When a regular Si atom (as a self-trapping site) near the interface of nitrided SiO2 on Si(001) (2.8 Å into the amorphous SiO2 from interface 1, at a site bonded to 2 N + 2 O, Fermi level at the VBM of Si) is calculated with HISS (remark: one site in one model; not checked against measurements), the formation energy from the neutral site as built, charge 0 is 0.00 eV.
We ran HISS on a regular Si atom (as a self-trapping site) near the interface of HfO2/SiO2 on Si(001) (model 2) (0.5 Å into the amorphous HfO2 from interface 2, the first interface of SiO2 with HfO2, at a site bonded to 4 O, Fermi level at the VBM of Si) (remark: one site in one model; not checked against measurements) and found that its formation energy from the neutral site as built, charge 0 is 0.00 eV.
When a regular Si atom (as a self-trapping site) near the interface of amorphous SiO2 on amorphous InGaZnO4 (0.4 Å into the amorphous SiO2 from interface 2, at a site bonded to 4 O, Fermi level at the VBM of amorphous InGaZnO4) is calculated with HSE06 hybrid DFT (remark: one site in one model; not checked against measurements), the formation energy from the neutral site as built, charge 0 is 0.00 eV.